[r²SCAN+rVV10] α-cristobalite SiO2(101), θ(F) = 4.9 nm⁻², etch step (*O)SiF3 + CH3F(g) → *OCH3 + SiF4(g) (CH3F breaking the last Si-O back bond; once the site has reacted with 2 HF), surface area of 1.63 nm² per cell (remark: not checked against measurements): pre-reaction adsorption energy, negative for a bound state = -0.45 eV, overall reaction energy, separated reactants to separated products = -0.25 eV, reaction energy to the adsorbed products, referenced to the separated reactants, excluding desorption = -0.48 eV, E_des of the gaseous product = 0.23 eV
[HSE06-D3(BJ)//r²SCAN+rVV10] otherwise Cl-covered Si(001)-2×1, reaction SiH2I2(g) → SiH2I* + I* (dissociative adsorption) at the two atoms of one dimer (bare Si and bare Si), 2.36 nm² cell (remark: not checked against measurements): adsorption energy prior to reaction, negative for binding = -1.24 eV, energy of reaction, from isolated reactants to product = -2.81 eV